DFT results

Mg–Cd pair (neutral atoms, isolated), lowest state identified, spin-unrestricted SCF by scalar-relativistic Hartree-Fock (remark: unlike r2SCAN's) → excess of α over β electrons at an interatomic distance of 1 Å 4, excess of α over β electrons at an interatomic distance of 1.8 Å 2, excess of α over β electrons at an interatomic distance of 2 Å 2
an isolated pair of neutral Mn and In atoms, lowest electronic state found, spin-unrestricted by scalar-relativistic CCSD(T) (remark: unlike r2SCAN's) → excess of α over β electrons at an interatomic distance of 0.3 Å 0.00, excess of α over β electrons at an interatomic distance of 1.2 Å 0.00, excess of α over β electrons at an interatomic distance of 1.3 Å 0.00